Calculated properties

SnS-type monolayer Si2SSe with Si and S in the upper half and Si and Se in the lower half, lowest-energy 3×1 search result, polar form's cell, space group P1 by r²SCAN+rVV10 (remark: not checked against measurements; only roughly relaxed, and may have returned to the polar or another known form) → size of the electrostatic potential jump across it 0.26 V, out-of-plane distance Δz between the two surface atomic planes 3.90 angstrom
gas-phase dissociative electron attachment e⁻ + CrO2(NEtMe)2 → CrO(NEtMe)2⁻ + O by ωB97M-V//ωB97X-D3(BJ) (remark: not checked against measurements; the double hybrid and the other functionals disagree) → thermochemical threshold at 0 K 3.03 eV
the reaction cyclo[CCH2CH2CHCHCH2CH2CH]* + O* → cyclo[CCH2CH2CHCHCH2CHCH]* + OH* on Rh(100) by RPBE//rev-vdW-DF2 (remark: not checked against measurements) → ΔrE for separately adsorbed species -0.62 eV
the reaction SiH3N(CH3)2* → SiH2N(CH3)2* + H* on Si-terminated IrSi(011) (axes b < a < c) precovered with 3.8 N(CH3)2 per nm², 1.57 nm² cell by RPBE//rev-vdW-DF2 (remark: the layer rearranges into a higher form than its reference, and a lower one may exist; it may split as it lands; the reactant is unbound in this method, so this means little) → activation barrier relative to the adsorbed reactant 0.34 eV
rutile GeO2 (P42/mnm) with Sb/(Sb+Ge) = 6.25% (2.2×10²¹ cm⁻³), neutral dopants on a regular lattice, r2SCAN cell of the dopant-free crystal, SOC off by LAK on r²SCAN geometries (remark: not checked against measurements) → Fermi energy measured from the bottom of the conduction band in the dopant-free host with as many added electrons and a uniform neutralizing background 1.550 eV
hexagonal La2O3, Al incorporated on the La sublattice complexed with an O vacancy defect (Al(La)–v(O)), charge -1, spin 1/2, on the O site with 4 La at a mean 2.39 Å, about Cs symmetry, nucleus: La with 7 O at 2.33 to 2.73 Å, 3.85 Å from the atom with the most spin, mean of 2 alike by DD-PBE0 on HSE06 geometries → site spin magnetisation (Voronoi-cell integration) 0.005 electrons
the reaction (CH3)3CNH2* → CH3C(CH2)(CH3)NH2* + H* on Mo(110) precovered with 1.7 PhEt per nm², 1.75 nm² cell, PhEt: ethylbenzene by RPBE//rev-vdW-DF2 (remark: the layer rearranges into a higher form than its reference, and a lower one may exist; the search may have missed a lower arrangement of the layer; any barrier to entering the layer is left out) → transition-state level on the energy profile, with the gas-phase reactant as zero 1.45 eV
beta-Ga2O3, Hf incorporated on the Ga sublattice complexed with a Ga vacancy defect (Hf(Ga)–v(Ga)), first Ga site 4-coordinate by O, mean 1.84 Å, second Ga site 4-coordinate by O, mean 1.84 Å, spin-only moments 2 μB (charge 0) and 1 μB (charge -1) by r2SCAN (remark: it has rearranged away from the named sites; one charge is never the lowest (negative U); from an extrapolated curve; such values missed their lab check) → reorganisation energy λ for q = 0, starting at the q = -1 equilibrium geometry 0.98 eV, Huang–Rhys factor in charge state 0, starting from the geometry of charge state -1 25
GeAsSe in Pnna, P interstitial (P(i)) by HSE06 (remark: a lower state may be missing; a charge may not be stable; this method missed its lab check) → trap level Et − Ev (0/1-) 1.06 eV, trap depth Ec − Et (0/1-) 1.23 eV
fluorinated (111) surface of bixbyite Y2O3 with 3.1 bridging F atoms per nm², following adsorption of 3.1 HF per nm², reaction HF(g) → HF(surface, split or whole), surface unit cell of 1.94 nm² by r²SCAN+rVV10 (remark: not checked against measurements; a rebuilt layer, which a real surface needn't reach) → average reaction energy from zero to this coverage -2.47 eV, ΔEr averaged over the coverage interval starting at 2.1 nm⁻² and ending at this coverage -2.43 eV
wurtzite Zn0.67Mg0.33O doped with 16.7% Ca on the cation sites, zero pressure, one Zn24Mg16Ca8O48 SQS by HSE06 (remark: not checked against measurements) → longitudinal bulk acoustic wave velocity along the c axis, open circuit 6.50 km s⁻¹
SiF3-NHSi(NH2)3 + H3PO4 reaction in water (Si–N bond breaking, silicon nitride cluster model), 3 additional explicit water molecules, 1 M etchant, associative mechanism by r²SCAN-D4/SMD//B3LYP-D4 (remark: this method missed its lab check) → reactant-complex free energy at 25 °C, referenced to the free reactants -13.2 kJ mol⁻¹, ΔG_TS1 relative to the sum of the isolated reactants (Si–O bond making, T = 25 °C) 1.2 kJ mol⁻¹, ΔG of the first intermediate (adduct) vs. separated reactants at 25 °C -43.8 kJ mol⁻¹, ΔG‡ of TS2 (2 H transfers) measured from the separated reactants at 25 °C -15.2 kJ mol⁻¹, Gibbs free energy of the second intermediate (adduct) relative to the separated reactants at 25 °C -40.0 kJ mol⁻¹, G(TS3, Si-N breaking) − ΣG(isolated reactants) at 25 °C -26.8 kJ mol⁻¹